When a (11-20)-oriented Al2NP surface (P3m1, trigonal) (3.5 Å slab) is calculated with DFT (PBEsol), the avg. NN distance rNN is 1.911 Å, the slab thickness between the outermost nuclei is 2.771 Å and the minimum interatomic distance is 1.780 Å.